1. Fe9Ti3O16 (Pnnm): r2SCAN+U average Bader charge of Fe 1.55 e, average Bader charge of Ti 2.36 e, average Bader charge of O -1.31 e
2. lithium bismuth sulfide Li2BiS3 (No. 2): r2SCAN average Bader charge of Li 0.89 e, average Bader charge of Bi 1.30 e, average Bader charge of S -1.03 e
3. K2WO2F4 (No. 12): r2SCAN average Bader charge of K 0.90 e, average Bader charge of W 3.24 e, average Bader charge of O -1.11 e, average Bader charge of F -0.71 e
4. Rb2PtI2Br4 (No. 139): r2SCAN+rVV10 average Bader charge of Rb 0.86 e, average Bader charge of Pt 0.49 e, average Bader charge of I -0.26 e, average Bader charge of Br -0.42 e
5. SrZrRh (P4/nmm): r2SCAN average Bader charge of Sr 1.22 e, average Bader charge of Zr 1.24 e, average Bader charge of Rh -2.46 e
6. CaLaGa3O7 (Cmm2): r2SCAN average Bader charge of Ca 1.65 e, average Bader charge of La 2.24 e, average Bader charge of Ga 1.88 e, average Bader charge of O -1.36 e
7. intermetallic BaSn4 (No. 63): r2SCAN average Bader charge of Ba 1.16 e, average Bader charge of Sn -0.29 e
8. TiTa2Te4Se2 (No. 156): r2SCAN+rVV10 average Bader charge of Ti 1.67 e, average Bader charge of Ta 1.28 e, average Bader charge of Te -0.63 e, average Bader charge of Se -0.87 e
9. intermetallic La9InSn2 (No. 123): r2SCAN average Bader charge of La 0.61 e, average Bader charge of In -1.76 e, average Bader charge of Sn -1.85 e
10. barium scandium selenide Ba5ScSe6 (No. 12): r2SCAN+rVV10 average Bader charge of Ba 1.37 e, average Bader charge of Sc 1.78 e, average Bader charge of Se -1.44 e
11. scandium boride ScB12 (No. 225): r2SCAN average Bader charge of Sc 1.77 e, average Bader charge of B -0.15 e
12. intermetallic SrLa14Mg (No. 123): r2SCAN average Bader charge of Sr 0.84 e, average Bader charge of La -0.02 e, average Bader charge of Mg -0.55 e
13. barium yttrium platinum oxide Ba2YPtO6 (No. 225): r2SCAN average Bader charge of Ba 1.58 e, average Bader charge of Y 2.18 e, average Bader charge of Pt 1.83 e, average Bader charge of O -1.20 e
14. potassium iron aluminum hydride KFeAlH6 (No. 149): r2SCAN average Bader charge of K 0.83 e, average Bader charge of Fe 0.42 e, average Bader charge of Al 2.36 e, average Bader charge of H -0.60 e
15. intermetallic La2YGa (No. 63): r2SCAN average Bader charge of La 0.67 e, average Bader charge of Y 0.72 e, average Bader charge of Ga -2.05 e
16. C9H11N3O2S (No. 2): r2SCAN+rVV10 average Bader charge of C 0.34 e, average Bader charge of H 0.22 e, average Bader charge of O -1.18 e, average Bader charge of N -0.99 e, average Bader charge of S -0.16 e
17. GaPO3Se (No. 1): r2SCAN average Bader charge of Ga 1.78 e, average Bader charge of P 3.16 e, average Bader charge of O -1.49 e, average Bader charge of Se -0.47 e
18. intermetallic RhPt3Sn4 (No. 10): r2SCAN average Bader charge of Rh -0.66 e, average Bader charge of Pt -0.94 e, average Bader charge of Sn 0.87 e
19. FePd2Zn (P4/mmm): r2SCAN average Bader charge of Fe 0.64 e, average Bader charge of Pd -0.54 e, average Bader charge of Zn 0.43 e
20. sodium zinc gallium selenide NaZn2GaSe4 (No. 121): r2SCAN+rVV10 average Bader charge of Na 0.83 e, average Bader charge of Zn 0.84 e, average Bader charge of Ga 1.11 e, average Bader charge of Se -0.91 e
21. Y2Pt6Ge (C2/m): r2SCAN average Bader charge of Y 1.86 e, average Bader charge of Pt -0.73 e, average Bader charge of Ge 0.66 e
22. BaAu3GaAl (Cmcm): r2SCAN average Bader charge of Ba 1.42 e, average Bader charge of Au -1.26 e, average Bader charge of Ga 0.49 e, average Bader charge of Al 1.86 e
23. intermetallic Ba2Sr2Ga3 (No. 12): r2SCAN average Bader charge of Ba 0.98 e, average Bader charge of Sr 1.20 e, average Bader charge of Ga -1.46 e
24. zirconium palladium phosphide Zr3Pd4P4 (No. 6): r2SCAN average Bader charge of Zr 1.74 e, average Bader charge of Pd -0.38 e, average Bader charge of P -0.93 e
25. scandium silicide Sc5Si3 (No. 193): r2SCAN average Bader charge of Sc 1.39 e, average Bader charge of Si -2.23 e
26. K2Mn2(SO4)3 (P213): r2SCAN+U average Bader charge of K 0.91 e, average Bader charge of Mn 1.66 e, average Bader charge of S 4.10 e, average Bader charge of O -1.45 e
27. Cu4Au5In (P4/mmm): r2SCAN average Bader charge of Cu 0.37 e, average Bader charge of Au -0.44 e, average Bader charge of In 0.72 e
28. RbTlMn2Br6 (C2/c): r2SCAN+U+rVV10 average Bader charge of Rb 0.86 e, average Bader charge of Tl 0.67 e, average Bader charge of Mn 1.31 e, average Bader charge of Br -0.69 e
29. La5Ru2Ir (I4/mcm): r2SCAN average Bader charge of La 1.05 e, average Bader charge of Ru -1.54 e, average Bader charge of Ir -2.16 e
30. LiEu2Al(CN2)4 (No. 15): r2SCAN average Bader charge of Li 0.90 e, average Bader charge of Eu 1.62 e, average Bader charge of Al 2.52 e, average Bader charge of C 1.77 e, average Bader charge of N -1.72 e
31. barium cerium rhodium oxide Ba4CeRh3O12 (No. 12): r2SCAN average Bader charge of Ba 1.62 e, average Bader charge of Ce 2.28 e, average Bader charge of Rh 1.54 e, average Bader charge of O -1.12 e
32. Rb2BeGeBr6 (No. 146): r2SCAN+rVV10 average Bader charge of Rb 0.88 e, average Bader charge of Be 1.69 e, average Bader charge of Ge 0.96 e, average Bader charge of Br -0.73 e